Computed values

ULi2Cs3Br9 (#164)
functional: r²SCAN+U
E_f: -1.87 eV/atom

C12H10Mn2N4O10 (#14)
functional: r²SCAN+rVV10
E_f: -0.69 eV/atom

Bi5La (#65)
functional: r²SCAN+rVV10
E_f: -0.35 eV/atom

Al(HPO4)(H2PO4)·4H2O (P21)
functional: r²SCAN+rVV10
E_f: -1.69 eV/atom

Bi2OSe2 (#72)
functional: r2SCAN
E_f: -0.64 eV/atom

SnCdTeO6 (#150)
functional: r2SCAN
E_f: -1.45 eV/atom

LiSc(BH4)4 (Ccc2)
functional: r2SCAN
E_f: -0.29 eV/atom

ZnAuRh (#194)
functional: r2SCAN
E_f: -0.20 eV/atom

Tl2CdTe2O6 (#12)
functional: r²SCAN+rVV10
E_f: -1.06 eV/atom

Au4Pd3Mg2 (#12)
functional: r2SCAN
E_f: -0.45 eV/atom

MnSrPF (#129)
functional: r2SCAN
E_f: -2.26 eV/atom

PaAg3Cl8 (#21)
functional: r²SCAN+rVV10
E_f: -1.37 eV/atom

FeTa4C2 (#63)
functional: r2SCAN
E_f: -0.49 eV/atom

Co2Y6Ge (#71)
functional: r2SCAN
E_f: -0.27 eV/atom

AgNiZr4 (#124)
functional: r2SCAN
E_f: -0.14 eV/atom

LiCs2P (#63)
functional: r²SCAN+rVV10
E_f: -0.52 eV/atom

YZnB5O10 (P21/c)
functional: r2SCAN
E_f: -2.73 eV/atom

La2AsBr2 (#164)
functional: r²SCAN+rVV10
E_f: -2.05 eV/atom

MgSc8 (#69)
functional: r2SCAN
E_f: 0.05 eV/atom

Cr4MoW5 (#123)
functional: r2SCAN
E_f: 0.14 eV/atom

YAgSe2 (R-3m)
functional: r²SCAN+rVV10
E_f: -1.31 eV/atom

FeAsP (#10)
functional: r2SCAN
E_f: -0.24 eV/atom

C10H17N3O5 (#2)
functional: r²SCAN+rVV10
E_f: -0.44 eV/atom

In2PdBaGe (#107)
functional: r2SCAN
E_f: -0.65 eV/atom

Sr2MgPd4Zn3 (P-4m2)
functional: r2SCAN
E_f: -0.60 eV/atom

C17H16O2S (#2)
functional: r²SCAN+rVV10
E_f: -0.11 eV/atom

Al5Pd3La (#63)
functional: r2SCAN
E_f: -0.77 eV/atom

Au5Pd4Ti (#2)
functional: r2SCAN
E_f: -0.28 eV/atom

PtYCa2 (#99)
functional: r2SCAN
E_f: -0.60 eV/atom

CaFe2(HPO4)(PO4)2 (P21/c)
functional: r²SCAN+U
E_f: -2.38 eV/atom

AgCu4P3O12 (#15)
functional: r²SCAN+U
E_f: -1.70 eV/atom

AlHg2KBr4 (#1)
functional: r²SCAN+rVV10
E_f: -1.07 eV/atom